Simulation summary

AlW4 (I4/m) was studied in HSE06 hybrid DFT, where its volume equals 15.6 Å³ per atom.
Within DFT (PBEsol), TiRh$_{2}$ (Cmmm) is found to have a lowest optical phonon at the zone centre (negative if imaginary) of 105.9 cm⁻¹.
Li$_{3}$BrICl (Cc) was studied in r2SCAN meta-GGA, where its mean electronic relative permittivity equals 2.758 and its long-wavelength refractive index (mean over directions) equals 1.661.
CsKAuBi (Ama2) was studied in r2SCAN meta-GGA, where its highest zone-centre vibration of the computed cell equals 146.9 cm⁻¹ and its energy of mixing from Cs2AuBi and K2AuBi in the Cmcm structure equals 15.58 meV/atom.